DFT results

DFT-LDA run on MgRh3In2 in P-3m1, (10-10) surface, 3.9 Å film finished: work function = 4.61 eV
GW (G0W0 from PBE) run on triclinic BaPtS6 in P-1, neutral sulfur vacancy defect (next to 1 S), 24 atoms per supercell finished: computed widest gap near the Fermi level = 2.287 eV, computed gap between filled and empty levels = 2.287 eV
GGA-PBEsol run on orthorhombic NbCo3Ni3Al in Amm2 finished: density of states within about 0.4 eV of the Fermi level = 1.037 states/eV per atom, spin polarisation near the Fermi level = -33.02 %, largest spin moment on one atom = 0.837 μB
r²SCAN+D3(BJ) run on monoclinic NbSnS2Se2 in C2/m, nanosheet, 2-layer stack finished: cleavage energy = 0.35 J/m²
r²SCAN+D3(BJ)+SOC run on trigonal CaZnSbH in P3m1, neutral zinc vacancy defect, supercell size: 36 atoms, reference: pure elements finished: formation energy = 1.93 eV
SevenNet-l3i5 (machine-learned potential) run on hexagonal Mg2Cu3Ga in P63/mmc finished: shear modulus (Hill average) = 28.06 GPa, Young's modulus (Hill average) = 76.44 GPa, elastic constant C11 = 132.3 GPa, elastic constant C12 = 71.98 GPa, elastic constant C13 = 70.07 GPa, elastic constant C33 = 141.8 GPa
r²SCAN run on Sb3AsS6, neutral S vacancy (site 5 of 6) in a sheet, 40-atom cell (remark: doubtful) finished: electron affinity = 4.42 eV
GGA-PBEsol run on monoclinic Y3Ag2Al7 in C2/m, nickel dopant on an aluminum site (6-fold site), sublattice concentration 1/21 finished: substitution energy = -0.08 eV